Relaxed structures from a DFT study of N on O's site near the interface of SiO2 on the polar faces of Al0.25Ga0.75N

They can include metastable forms and reference structures, such as a clean host or a free molecule. Learned potentials proposed many of the starting structures, and made any amorphous part.

A periodic cell (Al20Ga59H6N76O72Si33, charge +1), relaxed in r2SCAN:
266
Lattice="11.4786 0 0 -0.4415 11.4701 0 0.8757 -0.6175 24.9292" pbc="T T T"
N 8.499 7.168 0.503
N 2.301 8.834 0.457
N 4.631 11.058 0.594
N 9.407 4.148 0.7
N 3.297 5.712 0.733
N 0.162 6.441 0.719
N 5.427 7.928 0.697
N 6.244 4.888 0.759
N 1.884 0.409 0.875
N 10.378 1.124 0.941
N 7.231 1.897 0.88
N 1.036 3.389 0.862
N 10.759 9.562 0.857
N 7.793 10.319 0.851
N 4.137 2.692 0.962
Ga 10.297 7.71 1.24
Ga 4.098 9.296 1.219
Ga 3.75 0.842 1.311
Ga 11.157 4.695 1.35
Ga 8.034 5.399 1.261
Ga 1.924 7.028 1.274
Ga 7.224 8.512 1.313
Al 1.056 10.062 1.292
Ga 6.799 0.077 1.356
Ga 9.02 2.384 1.417
Ga 2.789 3.97 1.433
Al 5.023 6.17 1.383
Al 0.597 1.65 1.466
Ga 5.915 3.164 1.507
Al 9.489 10.85 1.451
N 10.281 7.728 3.226
N 4.11 9.23 3.228
N 1.103 9.988 3.215
N 6.783 0.089 3.316
N 3.732 0.856 3.293
N 0.629 1.645 3.336
N 11.175 4.692 3.301
N 8.041 5.451 3.255
N 5.01 6.222 3.287
N 1.977 7.018 3.265
N 7.164 8.491 3.269
N 9.449 10.799 3.329
N 8.982 2.405 3.368
N 5.916 3.205 3.423
N 2.812 3.999 3.371
Ga 1.956 0.331 3.883
Ga 10.33 1.125 3.944
Ga 4.126 2.655 3.945
Ga 9.397 4.212 3.932
Al 6.322 4.98 3.92
Al 3.265 5.753 3.91
Ga 0.17 6.488 3.877
Ga 8.52 7.228 3.892
Al 5.426 7.994 3.868
Al 2.387 8.765 3.886
Ga 10.786 9.507 3.876
Ga 7.669 10.277 3.929
Ga 4.579 11.022 3.919
Ga 7.217 1.875 3.974
Ga 1.037 3.437 3.951
N 1.945 0.35 5.837
N 6.325 4.983 5.819
N 3.232 5.767 5.818
N 8.528 7.258 5.85
N 5.415 8.038 5.787
N 2.408 8.75 5.816
N 10.775 9.528 5.837
N 10.325 1.119 5.896
N 7.203 1.848 5.923
N 4.121 2.658 5.891
N 1.002 3.447 5.889
N 9.447 4.219 5.894
N 0.191 6.462 5.859
N 7.637 10.321 5.903
N 4.608 11.015 5.893
Al 1.932 6.999 6.428
Al 6.768 0.096 6.489
Ga 3.712 0.848 6.478
Ga 0.629 1.63 6.475
Ga 8.987 2.406 6.465
Ga 5.901 3.198 6.48
Ga 2.788 3.969 6.453
Al 11.196 4.707 6.451
Ga 8.078 5.48 6.502
Ga 5.009 6.257 6.497
Ga 10.307 7.75 6.458
Ga 7.176 8.512 6.493
Al 4.14 9.265 6.459
Ga 1.065 10.039 6.462
Ga 9.44 10.792 6.479
N 11.205 4.676 8.34
N 1.934 6.983 8.335
N 6.765 0.123 8.395
N 3.688 0.898 8.435
N 0.652 1.582 8.448
N 8.991 2.394 8.425
N 5.876 3.238 8.443
N 2.817 3.929 8.394
N 10.278 7.783 8.41
N 4.171 9.247 8.382
N 1.072 10.11 8.425
N 8.031 5.466 8.458
N 5.056 6.255 8.496
N 7.13 8.493 8.464
N 9.451 10.805 8.469
Al 4.125 2.687 8.935
Ga 0.128 6.479 8.938
Ga 10.336 1.141 8.952
Ga 7.195 1.921 9.018
Ga 1.053 3.397 9.046
Ga 9.426 4.216 8.973
Ga 3.27 5.7 9.032
Ga 2.372 8.783 8.958
Ga 7.642 10.288 9.003
Ga 4.566 11.05 9.04
Al 1.982 0.371 9.057
Al 6.318 4.966 9.119
Ga 8.515 7.26 9.095
Al 5.41 8.015 9.145
Ga 10.811 9.531 9.092
N 4.101 2.744 10.773
N 9.438 4.16 10.878
N 0.158 6.475 10.863
N 2.32 8.725 10.896
N 7.645 10.269 10.921
N 2.05 0.41 10.966
N 7.256 1.938 10.994
N 1.004 3.271 10.991
N 3.188 5.729 11.025
N 8.525 7.263 11.046
N 4.563 11.028 11.046
N 10.31 1.017 11.133
N 6.314 4.944 11.081
N 5.311 8.073 11.136
N 10.845 9.532 11.073
Al 1.87 6.979 11.198
Ga 3.834 1.014 11.508
Al 8.961 2.493 11.469
Ga 11.224 4.652 11.493
Ga 9.388 10.643 11.54
Ga 6.802 0.124 11.556
Ga 5.806 3.112 11.579
Ga 2.756 3.898 11.647
Ga 8.143 5.445 11.63
Al 0.645 1.504 11.674
Ga 10.346 7.707 11.74
Ga 7.162 8.519 11.672
Al 3.918 9.344 11.665
Ga 1.143 10.144 11.728
Ga 4.959 6.217 11.79
N 10.253 1.843 12.584
O 5.07 1.926 13.011
O 0.614 0.235 13.103
O 2.694 9.772 13.134
H 2.801 3.747 13.165
O 11.401 5.121 13.228
O 7.189 0.122 13.311
O 8.68 5.151 13.33
H 10.478 7.817 13.266
O 7.399 8.936 13.442
O 5.03 5.998 13.61
O 9.193 10.848 13.71
Si 10.699 0.659 13.83
Si 10.081 5.127 14.129
Si 7.524 10.408 14.054
Si 5.215 2.231 14.622
O 3.331 7.685 14.577
O 6.416 3.356 14.702
Si 3.052 9.265 14.684
Si 4.186 6.343 14.942
O 4.456 10.024 14.882
O 10.099 3.741 14.972
O 3.755 2.705 15.124
O 3.032 5.227 15.224
O 10.146 6.368 15.185
O 10.838 1.308 15.278
O 1.171 3.236 15.53
O 5.615 0.99 15.561
O 6.947 10.479 15.567
Si 11.109 2.844 15.837
Si 2.701 3.743 15.776
O 1.955 9.51 15.842
O 7.787 5.512 15.867
Si 5.391 10.894 15.873
Si 7.129 4.009 16.021
O 5.097 6.561 16.305
Si 8.987 6.578 16.276
O 8.709 8.187 16.456
O 10.974 9.599 16.622
O 8.13 2.923 16.677
O 5.912 4.21 17.074
Si 1.017 9.349 17.175
Si 9.525 9.312 17.321
O 4.881 10.522 17.346
O 10.638 2.941 17.388
O 2.896 3.749 17.356
Si 5.608 5.707 17.628
O 8.65 10.657 17.58
O 9.502 6.12 17.736
O 1.111 7.893 17.924
Si 9.106 2.875 17.982
O 1.464 10.504 18.238
O 6.949 6.172 18.467
Si 3.123 4.563 18.717
O 4.386 5.584 18.663
O 8.953 1.504 18.792
O 9.914 8.836 18.823
Si 8.507 -0.035 18.906
Si 8.466 5.687 18.907
Si 4.952 10.968 18.907
O 8.652 4.072 18.99
O 1.835 5.499 18.988
O 6.93 -0.105 19.108
O 4.507 0.842 19.121
Si 1.407 7.027 19.296
Si 1.706 -0.415 19.768
O 3.419 3.383 19.763
O 4.488 9.683 19.798
O 2.111 1.139 19.966
O 2.636 7.771 20.032
Si 3.598 1.812 20.074
Si 9.972 9.772 20.163
O 8.674 10.714 20.221
O 11.211 10.798 20.176
O 8.935 6.389 20.278
O 11.596 6.853 20.284
Si 3.3 9.072 20.73
O 2.178 10.233 20.812
Si 10.194 7.062 21.058
O 10.021 8.655 21.306
O 4.348 1.877 21.499
O 5.8 -0.267 22.081
O 3.663 8.642 22.259
Si 5.259 1.148 22.595
O 10.108 6.425 22.575
O 5.353 4.166 23.248
O 6.168 8.629 23.165
O 11.493 4.261 23.3
O 1.558 7.307 23.253
O 6.459 1.923 23.372
O 10.204 1.903 23.397
O 8.789 4.092 23.396
O 2.76 4.696 23.354
O 7.409 6.244 23.408
O 1.559 0.876 23.507
O 4.694 6.597 23.55
Ga 6.033 10.368 23.525
O 8.22 -0.571 23.572
O 8.757 8.317 23.579
Si 2.705 8.373 23.56
O 10.355 10.337 23.615
O 4.144 0.644 23.741
Ga 7.027 3.704 23.735
Ga 1.197 5.565 23.69
Si 8.966 6.73 23.689
O 2.015 9.859 23.675
Si 10.218 3.449 23.809
Si 6.161 7.229 23.846
Ga 11.293 0.581 23.885
Si 4.212 5.066 23.858
Si 2.728 -0.061 24.04
Si 8.881 9.847 24.003
H 8.073 1.252 24.783
H 1.938 2.76 24.765
H 11.577 9.04 24.765
H 5.103 2.119 24.877

A periodic cell (Al20Ga59H6N76O72Si33, charge +2, net moment 1 μB), relaxed in r2SCAN:
266
Lattice="11.4786 0 0 -0.4415 11.4701 0 0.8757 -0.6175 24.9292" pbc="T T T"
N 8.496 7.168 0.498
N 2.3 8.833 0.456
N 4.628 11.059 0.59
N 9.404 4.149 0.705
N 3.294 5.714 0.731
N 0.161 6.442 0.717
N 5.423 7.929 0.692
N 6.24 4.89 0.759
N 1.882 0.412 0.879
N 7.23 1.9 0.885
N 1.033 3.389 0.866
N 10.755 9.562 0.862
N 7.791 10.319 0.857
N 10.376 1.127 0.95
N 4.135 2.693 0.96
Ga 10.293 7.709 1.229
Ga 4.096 9.297 1.21
Ga 6.795 0.078 1.344
Ga 3.749 0.844 1.301
Ga 11.155 4.697 1.342
Ga 8.03 5.402 1.252
Ga 1.922 7.03 1.266
Ga 7.221 8.51 1.301
Al 1.055 10.063 1.28
Ga 9.018 2.386 1.417
Ga 2.788 3.972 1.425
Al 5.019 6.172 1.376
Al 9.488 10.852 1.449
Al 0.595 1.65 1.468
Ga 5.911 3.167 1.502
N 10.279 7.725 3.223
N 4.11 9.229 3.227
N 1.105 9.986 3.212
N 6.78 0.089 3.312
N 3.731 0.856 3.291
N 0.627 1.643 3.346
N 11.174 4.693 3.301
N 8.039 5.453 3.255
N 5.008 6.223 3.285
N 1.975 7.016 3.266
N 7.163 8.487 3.264
N 9.45 10.8 3.337
N 8.98 2.405 3.38
N 5.912 3.206 3.424
N 2.811 3.999 3.369
Ga 1.96 0.326 3.871
Ga 10.329 1.126 3.941
Ga 4.122 2.654 3.938
Ga 1.037 3.442 3.94
Ga 9.396 4.219 3.921
Al 6.32 4.981 3.911
Al 3.265 5.752 3.902
Ga 0.17 6.488 3.868
Ga 8.519 7.229 3.885
Al 5.426 7.993 3.859
Al 2.389 8.763 3.878
Ga 10.791 9.501 3.859
Ga 7.661 10.273 3.909
Ga 4.576 11.021 3.908
Ga 7.207 1.873 3.962
N 1.952 0.342 5.837
N 6.325 4.984 5.817
N 3.235 5.761 5.817
N 5.419 8.036 5.785
N 2.411 8.746 5.819
N 10.784 9.517 5.828
N 10.324 1.12 5.927
N 7.191 1.847 5.92
N 4.113 2.654 5.892
N 1.002 3.449 5.888
N 9.446 4.228 5.892
N 0.192 6.458 5.86
N 8.53 7.261 5.853
N 7.63 10.316 5.891
N 4.608 11.013 5.89
Ga 0.655 1.634 6.441
Ga 8.963 2.427 6.426
Al 11.197 4.708 6.446
Al 1.934 6.992 6.416
Al 4.146 9.264 6.449
Ga 9.433 10.759 6.428
Al 6.766 0.09 6.478
Ga 3.718 0.844 6.475
Ga 5.889 3.203 6.468
Ga 2.788 3.969 6.451
Ga 8.074 5.486 6.495
Ga 5.01 6.258 6.488
Ga 10.311 7.745 6.454
Ga 7.176 8.511 6.49
Ga 1.069 10.032 6.454
N 11.206 4.674 8.345
N 1.939 6.97 8.328
N 6.769 0.114 8.389
N 3.689 0.888 8.444
N 8.97 2.407 8.417
N 5.861 3.244 8.436
N 2.806 3.92 8.401
N 10.286 7.786 8.418
N 4.187 9.245 8.377
N 1.079 10.099 8.431
N 9.453 10.78 8.44
N 0.66 1.576 8.457
N 8.031 5.471 8.459
N 5.06 6.257 8.495
N 7.141 8.499 8.472
Ga 10.32 1.127 8.684
Al 4.116 2.682 8.937
Ga 0.136 6.48 8.933
Ga 2.394 8.764 8.924
Ga 7.165 1.916 8.992
Ga 9.427 4.229 8.966
Ga 3.278 5.691 9.024
Ga 7.652 10.292 9.009
Ga 4.573 11.044 9.041
Al 1.989 0.355 9.058
Ga 1.044 3.398 9.056
Al 6.316 4.968 9.114
Ga 8.521 7.263 9.095
Al 5.424 8.013 9.141
Ga 10.816 9.534 9.09
N 4.077 2.732 10.779
N 9.437 4.186 10.879
N 0.171 6.487 10.865
N 2.379 8.688 10.864
N 7.704 10.31 10.933
N 2.054 0.367 10.991
N 7.201 1.946 10.959
N 0.987 3.263 11.019
N 3.205 5.715 11.021
N 6.315 4.948 11.082
N 8.544 7.279 11.051
N 5.347 8.078 11.142
N 10.874 9.573 11.1
N 4.585 11.022 11.061
Al 1.892 6.958 11.192
Al 8.864 2.552 11.416
Ga 3.862 1.005 11.541
N 10.245 1.166 11.456
Ga 11.219 4.674 11.5
Ga 6.822 0.135 11.575
Ga 5.778 3.125 11.579
Ga 8.136 5.47 11.643
Ga 1.228 10.05 11.649
Ga 9.426 10.662 11.633
Al 0.745 1.503 11.702
Ga 2.76 3.901 11.663
Ga 7.194 8.541 11.678
Al 3.959 9.33 11.664
Ga 4.97 6.221 11.8
Ga 10.357 7.709 11.756
N 9.847 1.729 12.737
O 5.065 1.926 13.017
O 2.658 9.776 13.106
H 2.788 3.749 13.178
O 11.379 5.126 13.235
O 7.286 0.152 13.313
O 0.598 0.652 13.277
O 8.669 5.146 13.334
H 10.505 7.837 13.277
O 7.466 8.965 13.44
O 5.013 6.002 13.615
O 9.265 10.846 13.837
Si 10.652 0.743 14.025
Si 10.062 5.142 14.149
Si 7.558 10.419 14.097
O 3.3 7.694 14.531
Si 5.19 2.25 14.636
O 6.383 3.378 14.715
Si 3.022 9.272 14.669
O 4.429 10.039 14.839
Si 4.151 6.355 14.939
O 10.098 3.764 15.001
O 3.722 2.715 15.121
O 2.999 5.234 15.214
O 10.118 6.395 15.186
O 5.598 0.993 15.546
O 10.728 1.354 15.484
O 1.141 3.252 15.601
O 6.907 10.471 15.575
Si 2.682 3.757 15.799
O 7.749 5.559 15.848
O 1.94 9.521 15.832
Si 11.076 2.913 15.948
Si 5.35 10.896 15.865
Si 7.094 4.057 16.027
O 5.042 6.602 16.305
Si 8.955 6.611 16.278
O 8.698 8.223 16.452
O 10.968 9.624 16.612
O 8.105 2.987 16.695
O 5.876 4.265 17.074
Si 1.005 9.364 17.176
Si 9.519 9.347 17.317
O 4.812 10.527 17.326
O 2.917 3.775 17.369
O 10.592 3.08 17.482
Si 5.566 5.759 17.634
O 8.656 10.702 17.561
O 9.453 6.135 17.737
O 1.096 7.904 17.911
Si 9.045 2.945 18.03
O 1.455 10.515 18.238
O 6.907 6.244 18.456
Si 3.11 4.589 18.738
O 4.359 5.627 18.682
O 8.905 1.546 18.793
O 9.903 8.871 18.818
Si 8.488 -0.004 18.886
Si 8.41 5.743 18.919
Si 4.922 10.98 18.889
O 8.554 4.125 19.035
O 1.809 5.512 18.992
O 6.91 -0.114 19.051
O 4.501 0.867 19.115
Si 1.382 7.043 19.291
Si 1.693 -0.393 19.767
O 3.412 3.407 19.779
O 4.462 9.701 19.788
O 2.105 1.159 19.959
O 2.607 7.79 20.03
Si 3.591 1.832 20.076
Si 9.954 9.809 20.159
O 8.654 10.75 20.204
O 11.195 10.833 20.17
O 8.892 6.455 20.277
O 11.563 6.88 20.268
Si 3.278 9.088 20.725
O 2.158 10.252 20.817
Si 10.169 7.1 21.051
O 10.004 8.694 21.306
O 4.339 1.883 21.503
O 5.803 -0.257 22.071
O 3.651 8.655 22.252
Si 5.255 1.153 22.592
O 10.096 6.441 22.56
O 5.351 4.173 23.245
O 6.159 8.632 23.16
O 11.485 4.267 23.304
O 1.553 7.31 23.252
O 6.451 1.927 23.378
O 10.194 1.903 23.407
O 8.786 4.102 23.403
O 2.755 4.694 23.354
O 7.4 6.245 23.403
O 1.555 0.882 23.515
O 4.682 6.603 23.547
Ga 6.031 10.372 23.512
O 8.217 -0.567 23.582
O 8.745 8.319 23.586
Si 2.7 8.376 23.555
O 10.354 10.338 23.63
O 4.144 0.637 23.741
Ga 7.022 3.708 23.727
Ga 1.194 5.568 23.682
Si 8.958 6.73 23.68
O 2.006 9.858 23.688
Si 10.213 3.451 23.811
Si 6.153 7.231 23.838
Ga 11.289 0.584 23.886
Si 4.206 5.069 23.852
Si 2.724 -0.059 24.041
Si 8.878 9.848 24.007
H 8.076 1.259 24.787
H 1.935 2.755 24.769
H 11.571 9.044 24.769
H 5.107 2.121 24.874

A periodic cell (Al20Ga59H6N76O72Si33, charge +2, net moment 1 μB), relaxed in r2SCAN:
266
Lattice="11.4786 0 0 -0.4415 11.4701 0 0.8757 -0.6175 24.9292" pbc="T T T"
N 8.498 7.173 0.516
N 2.303 8.837 0.467
N 4.632 11.065 0.598
N 9.41 4.154 0.706
N 3.3 5.715 0.743
N 0.166 6.445 0.73
N 5.427 7.936 0.708
N 6.246 4.893 0.767
N 1.885 0.412 0.881
N 10.38 1.129 0.948
N 7.232 1.905 0.886
N 1.039 3.393 0.87
N 10.76 9.565 0.866
N 7.793 10.331 0.86
N 4.139 2.696 0.969
Ga 10.299 7.714 1.248
Ga 4.1 9.304 1.226
Ga 3.751 0.847 1.317
Ga 8.037 5.402 1.27
Ga 1.927 7.032 1.283
Ga 7.225 8.522 1.321
Al 1.058 10.065 1.299
Ga 6.799 0.086 1.363
Ga 9.022 2.39 1.422
Ga 2.792 3.973 1.442
Ga 11.16 4.698 1.358
Al 5.026 6.175 1.391
Al 0.6 1.654 1.473
Ga 5.916 3.169 1.515
Al 9.491 10.856 1.458
N 10.285 7.729 3.237
N 4.115 9.235 3.239
N 1.108 9.99 3.225
N 6.786 0.094 3.324
N 3.735 0.859 3.301
N 0.634 1.648 3.344
N 11.179 4.694 3.312
N 8.046 5.453 3.266
N 5.017 6.225 3.298
N 1.981 7.02 3.278
N 7.171 8.495 3.278
N 9.454 10.802 3.337
N 8.986 2.41 3.375
N 5.92 3.209 3.433
N 2.816 4 3.383
Ga 1.96 0.335 3.887
Ga 10.334 1.129 3.948
Ga 9.402 4.215 3.94
Al 6.329 4.981 3.929
Al 3.271 5.754 3.915
Ga 0.175 6.488 3.883
Ga 8.524 7.229 3.898
Al 5.433 7.997 3.87
Al 2.393 8.768 3.892
Ga 10.79 9.509 3.879
Ga 7.672 10.283 3.932
Ga 4.583 11.028 3.924
Ga 7.221 1.879 3.979
Ga 4.131 2.656 3.953
Ga 1.04 3.439 3.96
N 1.95 0.352 5.847
N 6.337 4.982 5.836
N 3.243 5.765 5.827
N 5.427 8.04 5.791
N 2.418 8.749 5.832
N 10.783 9.527 5.844
N 10.33 1.121 5.899
N 7.209 1.851 5.928
N 4.129 2.656 5.905
N 1.006 3.448 5.905
N 9.454 4.221 5.905
N 0.198 6.459 5.874
N 8.534 7.256 5.865
N 7.64 10.325 5.911
N 4.614 11.021 5.903
Al 1.94 6.993 6.425
Al 6.775 0.104 6.494
Ga 3.715 0.847 6.485
Ga 0.628 1.627 6.485
Ga 8.993 2.406 6.471
Ga 5.91 3.194 6.489
Ga 2.796 3.966 6.453
Al 11.198 4.706 6.464
Ga 8.091 5.475 6.517
Ga 5.021 6.26 6.493
Ga 10.315 7.75 6.456
Ga 7.186 8.516 6.492
Al 4.157 9.271 6.454
Ga 1.072 10.042 6.455
Ga 9.446 10.796 6.477
N 1.945 6.972 8.344
N 6.773 0.137 8.409
N 8.994 2.398 8.419
N 2.829 3.925 8.401
N 11.204 4.676 8.369
N 10.289 7.779 8.421
N 4.201 9.253 8.382
N 1.085 10.105 8.436
N 3.689 0.891 8.457
N 0.656 1.579 8.456
N 5.883 3.234 8.462
N 8.048 5.462 8.491
N 5.073 6.262 8.5
N 7.146 8.496 8.472
N 9.459 10.795 8.459
Al 4.133 2.68 8.941
Ga 0.137 6.481 8.935
Ga 2.405 8.777 8.907
Ga 10.327 1.142 9.011
Ga 7.221 1.932 9.043
Ga 1.063 3.391 9.03
Ga 9.428 4.188 9.006
Ga 3.295 5.691 9.019
Ga 7.648 10.295 8.989
Ga 4.58 11.059 9.046
Al 1.979 0.373 9.059
Al 6.321 4.965 9.115
Ga 8.523 7.265 9.098
Al 5.436 8.019 9.145
Ga 10.815 9.53 9.059
N 4.099 2.732 10.784
N 2.389 8.705 10.846
N 9.453 4.142 10.948
N 0.176 6.509 10.885
N 7.682 10.311 10.925
N 2.01 0.39 11.015
N 10.3 1.167 11.015
N 7.288 1.961 11.041
N 1.019 3.295 10.996
N 3.222 5.729 11.018
N 6.31 4.946 11.082
Al 1.911 6.974 11.149
N 8.537 7.274 11.061
N 10.855 9.563 11.103
N 4.575 11.04 11.069
N 5.359 8.09 11.153
Ga 11.254 4.688 11.434
Ga 9.445 10.808 11.366
Ga 3.822 1.009 11.546
Ga 6.82 0.145 11.578
Al 0.608 1.532 11.6
Al 9.031 2.447 11.576
Ga 5.811 3.105 11.571
Ga 2.778 3.907 11.648
Ga 8.128 5.445 11.586
Al 3.964 9.342 11.645
Ga 1.214 10.052 11.601
Ga 10.336 7.739 11.75
Ga 7.211 8.569 11.701
Ga 4.983 6.233 11.794
O 4.993 1.902 13.032
O 2.599 9.787 13.092
O 11.842 0.857 13.243
H 2.808 3.809 13.17
O 11.364 5.018 13.232
O 7.258 0.202 13.327
H 10.46 7.718 13.293
O 8.595 5.212 13.35
O 7.474 9.025 13.463
O 5.047 6.03 13.622
N 9.694 2.34 13.671
Si 10.014 5.12 14.026
Si 7.528 10.479 14.131
O 9.175 10.983 14.065
Si 10.575 0.8 14.21
O 3.335 7.735 14.505
Si 5.102 2.252 14.627
O 10.018 3.328 14.598
Si 2.999 9.302 14.636
O 6.265 3.422 14.688
O 4.372 10.126 14.791
Si 4.177 6.404 14.924
O 3.636 2.728 15.135
O 3.014 5.294 15.214
O 10.172 5.95 15.38
O 1.064 3.423 15.524
O 5.541 1.047 15.594
O 6.825 10.499 15.593
O 10.962 1.24 15.719
Si 2.654 3.833 15.778
O 7.67 5.571 15.846
O 1.95 9.503 15.836
Si 5.278 10.932 15.863
Si 11.154 2.82 15.989
Si 6.977 4.086 15.992
Si 8.948 6.493 16.318
O 5.037 6.636 16.317
O 8.824 8.12 16.341
O 8.054 3.025 16.575
O 11.004 9.603 16.596
O 5.806 4.274 17.087
Si 1.031 9.342 17.18
O 10.473 3.289 17.345
Si 9.552 9.284 17.253
O 4.714 10.52 17.306
O 2.779 3.811 17.36
O 8.652 10.622 17.451
Si 5.502 5.775 17.65
O 9.369 6.093 17.809
Si 8.944 2.968 17.94
O 1.092 7.881 17.919
O 1.477 10.494 18.242
O 6.83 6.233 18.505
O 8.932 1.509 18.578
Si 8.484 -0.039 18.748
Si 3.04 4.584 18.748
O 4.272 5.638 18.664
O 9.873 8.827 18.771
O 6.905 -0.122 18.926
Si 4.902 10.961 18.866
O 8.42 4.067 19.005
Si 8.316 5.703 18.975
O 4.499 0.851 19.129
O 1.748 5.498 19.065
Si 1.352 7.048 19.325
O 3.394 3.38 19.741
Si 1.697 -0.422 19.772
O 4.477 9.682 19.784
O 2.085 1.141 19.948
O 2.586 7.796 20.043
Si 3.576 1.811 20.081
Si 9.921 9.781 20.106
O 8.66 10.777 20.087
O 11.201 10.755 20.152
O 8.846 6.372 20.33
O 11.513 6.919 20.276
Si 3.291 9.082 20.737
O 2.185 10.261 20.823
Si 10.115 7.09 21.07
O 9.876 8.682 21.266
O 4.323 1.884 21.503
O 5.798 -0.255 22.073
O 3.663 8.643 22.255
Si 5.25 1.157 22.596
O 10.089 6.456 22.58
O 5.356 4.183 23.248
O 6.157 8.639 23.173
O 11.482 4.285 23.298
O 1.565 7.309 23.255
O 6.45 1.934 23.367
O 10.213 1.913 23.398
O 8.787 4.101 23.401
O 2.761 4.696 23.363
O 7.399 6.251 23.419
O 1.559 0.874 23.508
Ga 6.03 10.381 23.525
O 8.218 -0.563 23.57
O 4.683 6.609 23.563
O 8.742 8.325 23.603
Si 2.713 8.372 23.568
O 10.352 10.341 23.616
O 4.144 0.646 23.744
Ga 7.025 3.712 23.743
Ga 1.201 5.57 23.702
Si 8.954 6.738 23.71
O 2.024 9.859 23.679
Si 10.218 3.459 23.814
Ga 11.293 0.586 23.893
Si 4.211 5.072 23.867
Si 6.154 7.239 23.857
Si 2.728 -0.06 24.046
Si 8.878 9.858 24.012
H 8.074 1.26 24.789
H 1.944 2.765 24.773
H 11.579 9.043 24.774
H 5.106 2.122 24.883
